First-principles data

* amorphous InGaZnO4 of low density (5.24 g/cm³), In atom (neighbours O at 2.02, 2.08, 2.12 and 2.15 Å; nearest metal Zn at 3.28 Å; 6.05 Å from the defect) at an O vacancy (charge +1; the missing O was bonded to 1 In, 1 Ga and 1 Zn; nearest metals In at 1.8 Å, Zn at 2.1 Å, Ga at 2.8 Å, In at 3.0 Å and Ga at 3.3 Å): DFT (r2SCAN) (remark: a learned potential made the glass; this form is never the stable one in HSE06) s contribution to the local spin moment in the PAW sphere 0.001 electrons, n_p↑ − n_p↓ within the atomic PAW sphere 0.000 electrons, net spin of d character in the atom's projector augmented-wave sphere 0.000 electrons